crystal; space group; case; method; remark; result
antiparallel PtS₂ homobilayer with the stacking sequence AbC AcB; -; at 4 GPa vertical pressure, sites listed from the bottom up, capitals for anions; rev-vdW-DF2 with spin-orbit coupling; not checked against measurements; "valence band maximum relative to the vacuum above (at 0.23 of the way from Γ to K) -5.728 eV; share of the valence band maximum on layer 1 from the bottom 57 %; share of the valence band maximum on layer 2 from the bottom 43 %; conduction band minimum relative to the vacuum above (at 0.50 of the way from Γ to M) -4.872 eV; share of the conduction band minimum on layer 1 from the bottom 36 %; share of the conduction band minimum on layer 2 from the bottom 64 %"
gaseous TaCl4(dmp); -; name: tetrachloro(3-dimethylaminopropyl)tantalum; B2GP-PLYP-D3(BJ)//ωB97X-D3(BJ); "not checked against measurements; the ion is at best metastable"; adiabatic ionization energy 8.14 eV
cluster of 4 Co atoms on Si(111) with each top Si atom bonded to one CH₃; -; no reaction with the surface; rev-vdW-DF2; "the same calculation in r2SCAN+rVV10 missed its lab check; may include a change of the surface itself; an atom lies within the surface; rests on an intact structure that is metastable against reacting with the surface; the flat form isn't level"; energy of the heaped or upright form less the flat-lying form 0.68 eV
Mo₃Al; No. 223; Cl at a vacancy trap on the Al sublattice, Cl coordinated by 11 Mo; DFT-r2SCAN; not checked against measurements; "binding energy of interstitial Cl to the vacancy (positive if they attract, without zero-point energy) 5.63 eV; binding energy of interstitial Cl to the vacancy (positive if they attract, with zero-point energy) 5.67 eV"
rutile TiO2 with 2 La for Ti and 1 O vacancy in 8 formula units; -; lowest arrangement found, (101) film clamped to the lattice of MoO2, space group P1, the ideal rutile cell's axes, single domain at 0 K and fixed strain; r2SCAN+rVV10 with PBEsol's Born charges and ε∞; "this method missed its lab check; the rutile cell is probably only metastable; the rutile cell is partly reconstructed; for one orientation of the dopants; undoped rutile TiO2 comes out much too soft"; "mean static permittivity 23.2; static permittivity normal to the film 30.6; static permittivity along a 21.5; static permittivity along b 20.3; static permittivity along c 27.6"
hydroxylated α-Al₂O₃(0001) (15.3 bridging OH/nm²); -; band of the antisymmetric deformation of SiH3 bonded to O (2 modes per cell) at the reacting site after the step O-H* + SiH3(NSi2H6) → O-SiH3* + disilazane, cell covering 1.4 square nanometres; r2SCAN+rVV10; the product may have lower forms; share of the named motion in the band 77 %
electron-induced heterolytic cleavage NbS₂ → NbS⁺ + S⁻ in the gas phase; -; -; B2GP-PLYP-D3(BJ)//ωB97X-D3(BJ); "not checked against measurements; spin-contaminated"; thermochemical threshold energy at 0 K 10.43 eV
CH₃CH(CH₃)CH(CH₃)CH₃* → CH₃CH(CH₃)C(CH₃)CH₃* + H* on Ru(0001); -; -; rev-vdW-DF2; -; "C-H distance in the transition state (breaking bond) 1.62 Å; magnitude of the transition state's imaginary frequency (rigid slab) 860 cm-1; net Bader charge on the adsorbate in the transition state -0.14 e; zero-point correction to the forward barrier -0.17 eV"
polar o-phase (Pca21) HfO₂ (011) film with 8 layers of metal ions and vacuum on both sides; -; polar along c, peroxide formed by adding 1 O to each face of the 37 Å² cell; one-shot HSE06 on r2SCAN+rVV10 orbitals and geometries; "not checked against measurements; it may have no barrier to the lower form; only metastable; the k-mesh can miss a band edge"; "ionisation energy (polarization's positive face) 6.26 eV; ionisation energy (polarization's negative face) 7.45 eV; electron affinity (polarization's positive face) 1.72 eV; electron affinity (polarization's negative face) 2.91 eV; computed band gap (counting any surface states) 4.54 eV"
amorphous Ta2O5 with 4.7 OH per nm²; -; "HfCl4 adsorbed on a full inhibitor layer of trimethoxy(propyl)silane (bound by Si(nPr)(OMe)3 + H* → SiC5H13O2* + CH4O; 1.6 per nm²), 1.27 nm² cell"; r2SCAN+rVV10; "not checked against measurements; one patch of a glass that a learned potential made; the slab has a lower form"; molecular adsorption energy (negative if bound) -1.43 eV
MoCl₄* on Zn-precovered Mo(110), 14.3 Zn nm⁻²; -; 1.12 nm² of surface per periodic cell; rev-vdW-DF2; "this method missed its lab check on clean surfaces; an adsorbed state may be short-lived; it may split as it lands"; change in adsorption energy from the clean surface (positive if weaker) 3.64 eV
IGZO (InGaZnO₄); No. 10; N–vacancy complex (N_O–V_O), row-ordered Ga/Zn, charge state +1, at the O site coordinated by 2 Ga (1.88–2.15 Å) and 2 Zn (1.97 Å); DFT-r2SCAN; such values missed their lab check; "initial-state O 1s binding-energy shift from the perfect crystal (mean over 2 atoms 2.6 Å from the defect's centre) 0.92 eV; initial-state O 1s binding-energy shift from the perfect crystal (one atom 2.8 Å from the defect's centre) 0.03 eV; initial-state O 1s binding-energy shift from the perfect crystal (one atom 2.9 Å from the defect's centre) 0.06 eV; initial-state O 1s binding-energy shift from the perfect crystal (one atom 3.1 Å from the defect's centre) 0.61 eV; initial-state O 1s binding-energy shift from the perfect crystal (one atom 3.5 Å from the defect's centre) 0.54 eV; initial-state O 1s binding-energy shift from the perfect crystal (mean over 2 atoms 3.9 Å from the defect's centre) 0.60 eV"